Computed values

Formula; System; Method; Remark; Isotropic ²⁹Si hyperfine coupling a [MHz]; Axial ²⁹Si hyperfine coupling b (A∥ = a + 2b) [MHz]
silicon; Os interstitial (Osᵢ), charge 0, spin 1, about Td symmetry, nucleus: Si with 4 Si at 2.35 to 2.36 Å, 5.95 Å from the atom with the most spin, mean of 12 alike; DD-PBE0 on HSE06 geometries; the isotropic part lacks core polarization; -4.20; -0.38